First-principles data

- cubic zirconium oxysulfide, (001) facet, film 8.5 angstroms in thickness: HSE06@PBE ionization potential 5.4 eV
- gallium(II) sulfide, 2D sheet: HSE06@PBE ionization potential 6.7 eV
- cubic boron arsenide (F-43m), (110) facet, film 20.4 angstroms in thickness: r2SCAN+D3(BJ) ionization potential 5.3 eV
- ordered Hf₀.₅Zr₀.₅O₂ (Pmmn), (100) facet, film 7.1 angstroms in thickness: LDA ionization potential 6.2 eV
- alpha-gallium oxide, (0001) facet, film 9.1 angstroms in thickness: HSE06@PBE ionization potential 8.2 eV
- zinc-blende tin carbide (F-43m), (110) facet, slab thickness 10.8 Å, H-passivated: PBEsol ionization potential 4.4 eV
- InSb₃Te₆, 2D sheet: PBEsol (remark: doubtful) ionization potential 4.9 eV
- GeBiSbTe₄ (R3m), 2D sheet, 1 ML: rev-vdW-DF2 (remark: doubtful) ionization potential 5.4 eV
- HfO2 (Pca21), (100) surface, 7.8 Å film: HSE06@PBE ionization potential 8.4 eV
- ordered HgSe₀.₅Te₀.₅ (P3m1), (11-20) facet, film 8.8 angstroms in thickness: r2SCAN ionization potential 5.3 eV
- Ga₂AlAsSb₂ (Imm2), (100) facet, film 8.6 angstroms in thickness: HSE06@PBE ionization potential 5.0 eV
- MoSeTe (P-3m1), 2D sheet, 1 ML: optB88-vdW (remark: doubtful) ionization potential 4.2 eV
- rock-salt lead telluride (Fm-3m), (001) facet, film 16.1 angstroms in thickness: HSE06@PBE ionization potential 4.7 eV [experiment: PbTe (Fm-3m): ionisation energy = 5 eV (photoemission threshold)]
- BiSbSeTe₂, 2D sheet: r2SCAN ionization potential 5.2 eV
- Zn2SeTe (P3m1), (11-20) surface, 4.2 Å film: HSE06@PBE ionization potential 6.4 eV
- ordered Si₀.₅Ge₀.₅ (I-4m2), (100) facet, slab thickness 7.8 Å, H-passivated: PBE ionization potential 4.6 eV